Computed values

## Rb2AsF5 in I4mm
GGA-PBEsol results
elastic constant C33: 29.73 GPa
elastic constant C44: 6.64 GPa
Poisson's ratio (Hill average): 0.313
longitudinal speed of sound in a polycrystal: 2.777 km/s
transverse speed of sound in a polycrystal: 1.448 km/s
elastic Debye temperature: 179.9 K

## Zr3C2 in P-3m1
GGA-PBEsol results
elastic constant C33: 238.6 GPa
elastic constant C44: 30.93 GPa
Poisson's ratio (Hill average): 0.313
longitudinal speed of sound in a polycrystal: 6.033 km/s
transverse speed of sound in a polycrystal: 3.150 km/s
elastic Debye temperature: 422.8 K

## Sr2MgZnN in P4/mmm
HSE06 hybrid DFT results
elastic constant C33: 94.65 GPa
elastic constant C44: 24.78 GPa
Poisson's ratio (Hill average): 0.254
longitudinal speed of sound in a polycrystal: 4.516 km/s
transverse speed of sound in a polycrystal: 2.593 km/s
elastic Debye temperature: 296.1 K

## WC-type molybdenum mononitride
r2SCAN meta-GGA results
elastic constant C33: 753.0 GPa
elastic constant C44: 125.5 GPa
Poisson's ratio (Hill average): 0.292
longitudinal speed of sound in a polycrystal: 8.209 km/s
transverse speed of sound in a polycrystal: 4.450 km/s
elastic Debye temperature: 683.6 K

## AgZnAsO4 in I-4
GGA-PBEsol results
elastic constant C33: 40.19 GPa
elastic constant C44: 20.93 GPa
Poisson's ratio (Hill average): 0.348
longitudinal speed of sound in a polycrystal: 3.643 km/s
transverse speed of sound in a polycrystal: 1.757 km/s
elastic Debye temperature: 240.6 K

## HfPdCuSi2 in I-4m2
HSE06 hybrid DFT results
elastic constant C33: 275.3 GPa
elastic constant C44: 89.86 GPa
Poisson's ratio (Hill average): 0.308
longitudinal speed of sound in a polycrystal: 5.426 km/s
transverse speed of sound in a polycrystal: 2.856 km/s
elastic Debye temperature: 386.7 K

## Mo5IrAl2 in P-4m2
GGA-PBEsol results
elastic constant C33: 473.3 GPa
elastic constant C44: 91.50 GPa
Poisson's ratio (Hill average): 0.298
longitudinal speed of sound in a polycrystal: 6.255 km/s
transverse speed of sound in a polycrystal: 3.358 km/s
elastic Debye temperature: 454.6 K

## CsYTe2 in R3m
GGA-PBEsol results
elastic constant C33: 58.86 GPa
elastic constant C44: 17.75 GPa
Poisson's ratio (Hill average): 0.265
longitudinal speed of sound in a polycrystal: 3.122 km/s
transverse speed of sound in a polycrystal: 1.766 km/s
elastic Debye temperature: 174.0 K

## LaPdSi in I4_1md
GGA-PBEsol results
elastic constant C33: 167.3 GPa
elastic constant C44: 27.63 GPa
Poisson's ratio (Hill average): 0.359
longitudinal speed of sound in a polycrystal: 4.573 km/s
transverse speed of sound in a polycrystal: 2.145 km/s
elastic Debye temperature: 257.8 K

## Mg3Rh3Ge in R-3m
GGA-PBEsol results
elastic constant C33: 190.5 GPa
elastic constant C44: 66.00 GPa
Poisson's ratio (Hill average): 0.268
longitudinal speed of sound in a polycrystal: 5.651 km/s
transverse speed of sound in a polycrystal: 3.181 km/s
elastic Debye temperature: 419.7 K

## SrScSb in P4/nmm
GGA-PBEsol results
elastic constant C33: 64.18 GPa
elastic constant C44: 25.64 GPa
Drude plasma energy (mean over directions): 1.962 eV
Drude plasma energy (in the basal plane): 2.014 eV
Drude plasma energy (along c): 1.853 eV
resistivity times mean free path, ρλ (mean over directions): 26.34 10⁻¹⁶ Ω m²

## MgSc2HfO6 in R-3
GGA-PBEsol results
elastic constant C33: 142.1 GPa
elastic constant C44: 42.69 GPa
Poisson's ratio (Hill average): 0.253
longitudinal speed of sound in a polycrystal: 6.395 km/s
transverse speed of sound in a polycrystal: 3.675 km/s
elastic Debye temperature: 530.5 K

## PbTa2O6 (lead metatantalate) in P4/mmm
SOGGA results
elastic constant C33: 410.4 GPa
elastic constant C44: 57.26 GPa
Poisson's ratio (Hill average): 0.312
longitudinal speed of sound in a polycrystal: 6.195 km/s
transverse speed of sound in a polycrystal: 3.236 km/s
elastic Debye temperature: 449.6 K

## ScMoC2 in P63/mmc
GGA-PBEsol results
elastic constant C33: 415.1 GPa
elastic constant C44: 80.44 GPa
Poisson's ratio (Hill average): 0.309
longitudinal speed of sound in a polycrystal: 8.043 km/s
transverse speed of sound in a polycrystal: 4.229 km/s
elastic Debye temperature: 636.3 K

## Y2IrAgC in P4/mmm
GGA-PBEsol results
elastic constant C33: 452.6 GPa
elastic constant C44: 42.59 GPa
Drude plasma energy (mean over directions): 4.019 eV
Drude plasma energy (in the basal plane): 3.891 eV
Drude plasma energy (along c): 4.263 eV
resistivity times mean free path, ρλ (mean over directions): 19.21 10⁻¹⁶ Ω m²

## HfTi2AlB in P4/mmm
BEEF-vdW results
elastic constant C33: 327.8 GPa
elastic constant C44: 73.22 GPa
Poisson's ratio (Hill average): 0.202
longitudinal speed of sound in a polycrystal: 6.450 km/s
transverse speed of sound in a polycrystal: 3.941 km/s
elastic Debye temperature: 507.4 K

## MgCd2S3 in I-4m2
GGA-PBEsol results
elastic constant C33: 71.04 GPa
elastic constant C44: 26.10 GPa
Poisson's ratio (Hill average): 0.367
longitudinal speed of sound in a polycrystal: 4.588 km/s
transverse speed of sound in a polycrystal: 2.099 km/s
elastic Debye temperature: 244.2 K

## TlSrBr3 in R3c
GGA-PBEsol results
elastic constant C33: 19.23 GPa
elastic constant C44: 6.95 GPa
highest zone-centre vibration of the computed cell: 146.2 cm⁻¹
Poisson's ratio (Hill average): 0.383
longitudinal speed of sound in a polycrystal: 2.367 km/s
transverse speed of sound in a polycrystal: 1.030 km/s

## ScSbSe in P4/nmm
SOGGA results
elastic constant C33: 117.0 GPa
elastic constant C44: 27.24 GPa
Poisson's ratio (Hill average): 0.236
longitudinal speed of sound in a polycrystal: 4.475 km/s
transverse speed of sound in a polycrystal: 2.632 km/s
elastic Debye temperature: 306.2 K

## V2Pt3Zn in P4/mmm
HSE06 hybrid DFT results
elastic constant C33: 367.3 GPa
elastic constant C44: 130.4 GPa
Poisson's ratio (Hill average): 0.278
longitudinal speed of sound in a polycrystal: 5.204 km/s
transverse speed of sound in a polycrystal: 2.885 km/s
elastic Debye temperature: 397.4 K

## NiAu4Cu in P4/mmm
GGA-PBEsol results
elastic constant C33: 189.6 GPa
elastic constant C44: 68.98 GPa
Poisson's ratio (Hill average): 0.404
longitudinal speed of sound in a polycrystal: 3.678 km/s
transverse speed of sound in a polycrystal: 1.475 km/s
elastic Debye temperature: 201.8 K

## Al6As5Sb in P-4m2
GGA-PBEsol results
elastic constant C33: 101.2 GPa
elastic constant C44: 47.64 GPa
Poisson's ratio (Hill average): 0.270
Vickers hardness (empirical estimate): 5.612 GPa
longitudinal speed of sound in a polycrystal: 5.556 km/s
transverse speed of sound in a polycrystal: 3.118 km/s

## Ta3Co2Cu in P-3m1
GGA-PBEsol results
elastic constant C33: 361.0 GPa
elastic constant C44: 37.01 GPa
Poisson's ratio (Hill average): 0.386
longitudinal speed of sound in a polycrystal: 4.508 km/s
transverse speed of sound in a polycrystal: 1.945 km/s
elastic Debye temperature: 271.3 K

## Ni2AgGa2 in P-3m1
GGA-PBEsol results
elastic constant C33: 267.5 GPa
elastic constant C44: 21.36 GPa
Poisson's ratio (Hill average): 0.395
longitudinal speed of sound in a polycrystal: 4.574 km/s
transverse speed of sound in a polycrystal: 1.909 km/s
elastic Debye temperature: 264.6 K

## Ti2GaB6 in R-3m
GGA-PBEsol results
elastic constant C33: 387.8 GPa
elastic constant C44: 151.8 GPa
Poisson's ratio (Hill average): 0.199
longitudinal speed of sound in a polycrystal: 9.648 km/s
transverse speed of sound in a polycrystal: 5.916 km/s
elastic Debye temperature: 949.1 K

## SrMgZrPt2 in I-4m2
GGA-PBEsol results
elastic constant C33: 151.7 GPa
elastic constant C44: 21.68 GPa
Poisson's ratio (Hill average): 0.369
longitudinal speed of sound in a polycrystal: 3.783 km/s
transverse speed of sound in a polycrystal: 1.722 km/s
elastic Debye temperature: 205.8 K

## K4STe in R-3m
GGA-PBEsol results
elastic constant C33: 27.51 GPa
elastic constant C44: 8.96 GPa
Poisson's ratio (Hill average): 0.301
longitudinal speed of sound in a polycrystal: 3.438 km/s
transverse speed of sound in a polycrystal: 1.835 km/s
elastic Debye temperature: 180.8 K

## AgSc2In in P4/mmm
GGA-PBEsol results
elastic constant C33: 96.89 GPa
elastic constant C44: 59.01 GPa
Poisson's ratio (Hill average): 0.331
longitudinal speed of sound in a polycrystal: 4.458 km/s
transverse speed of sound in a polycrystal: 2.240 km/s
elastic Debye temperature: 272.6 K

## BaNiSn2Ge in I4mm
GGA-PBEsol results
elastic constant C33: 121.2 GPa
elastic constant C44: 43.43 GPa
Drude plasma energy (mean over directions): 4.040 eV
Drude plasma energy (in the basal plane): 4.257 eV
Drude plasma energy (along c): 3.568 eV
resistivity times mean free path, ρλ (mean over directions): 19.57 10⁻¹⁶ Ω m²

## ZrTi3Ge2 in I4mm
GGA-PBEsol results
elastic constant C33: 282.9 GPa
elastic constant C44: 78.53 GPa
Drude plasma energy (mean over directions): 3.809 eV
Drude plasma energy (in the basal plane): 3.971 eV
Drude plasma energy (along c): 3.461 eV
resistivity times mean free path, ρλ (mean over directions): 11.03 10⁻¹⁶ Ω m²

## Ta2NbSi2 in P4/mbm
GGA-PBEsol results
elastic constant C33: 311.9 GPa
elastic constant C44: 148.3 GPa
highest zone-centre vibration of the computed cell: 471.9 cm⁻¹
energy of mixing from Nb3Si2 and Ta3Si2 in the P4/mbm structure: 15.95 meV/atom
Poisson's ratio (Hill average): 0.260
longitudinal speed of sound in a polycrystal: 5.910 km/s

## Y6Pb3O2 in I4/mmm
DFT-LDA results
elastic constant C33: 153.3 GPa
elastic constant C44: 37.44 GPa
Poisson's ratio (Hill average): 0.276
longitudinal speed of sound in a polycrystal: 4.281 km/s
transverse speed of sound in a polycrystal: 2.380 km/s
elastic Debye temperature: 276.1 K